DFT results

ordered NbW₀.₅Mo₀.₅ (110) (space group P4/mmm) (film 4.5 angstroms in thickness) was studied in DFT-HSE06 (remark: doubtful), where its density of states within about 0.2 eV of the Fermi energy equals 1.150 states/eV per atom.
Within DFT-PBEsol, Ni₃In₂ (10-10) (space group P6₃/mmc) (film 9.0 angstroms in thickness) is found to have a density of states within about 0.2 eV of the Fermi energy of 0.638 states/eV per atom.